Au2CuAs in P4/mmm | MS0 | atomic volume: 16 A^3/atom
Ta2MnPd9 in I4/mmm, I4/mmm-ordered, unlike-pair fraction 67% | PBEsol (remark: not the ground state) | near-Fermi-level density of states (DOS, window half-width ≈ 0.4 eV): 0.521 states/eV per atom | spin polarization near EF: 5.16 % | VRH shear modulus G: 100.5 GPa | VRH Young's modulus: 261.3 GPa | ω_max(Γ) of the simulation cell: 244.8 cm⁻¹ | maximum local spin moment: 4.190 Bohr magnetons
Ta5Mn4Ni in P4/mmm | PBEsol | enthalpy of formation: -0.2 eV atom⁻¹
InNbP2O8 in C2/m | r²SCAN | atomic volume: 16 A^3/atom
GeSeTe, sheet, on the lattice of PtSeTe | rev-vdW-DF2 (remark: doubtful: a control may not isolate what it is meant to, or may not be quite as described) | WF: 5.4 eV
Sr2Si3 in Cmcm | r²SCAN | enthalpy of formation: -0.4 eV atom⁻¹
TaMo3O8 in R-3, at the lattice parameters of TaRu3O8 | MS0 | total magnetic moment per atom: 0.6 Bohr magnetons per atom
BaLi4Sb2 in R-3m, +6.75% [0001]/[11-20] shear strain | HSE06 | computed bandgap energy: 0.9 eV
Ni12In3Sn in P4/mmm | PBEsol | near-Fermi-level density of states (DOS, window half-width ≈ 0.4 eV): 1.100 states/eV per atom | spin polarization near EF: -21.91 % | maximum local spin moment: 0.251 Bohr magnetons
Cu7In in Fm-3m | PBEsol | enthalpy of formation: 0.0 eV atom⁻¹
Li2TiF6 in P42/mnm, biaxial ε∥ = +2.4%, (100) plane | PBEsol | computed bandgap energy: 4.6 eV
Cu2MnSiSSe3 in Cm | TPSS | total magnetic moment per atom: 0.6 Bohr magnetons per atom
Eu2Co3RuSi4 in C222 | PET-OMat-S (machine-learned potential) | atomic volume: 16 A^3/atom
BiSbSe3 in Cm | HSE06 (remark: doubtful: it includes the strain energy of another functional's geometry) | total-energy difference E − E(ordered P21/m): -4.401 meV/atom
TaTiIr10 in Pmmm, +2% biaxial strain in the (001) plane | LAK | near-Fermi-level density of states (DOS, window half-width ≈ 0.4 eV): 0.707 states/eV per atom
V3Ge in Pm-3n, at the lattice parameters of V3Sn | r²SCAN | lowest ω_opt(Γ) (< 0 if imaginary): 115.9 cm⁻¹